Li4FeGeO6 (space group C2); r²SCAN+U; largest spin moment within a sphere 3.35 μB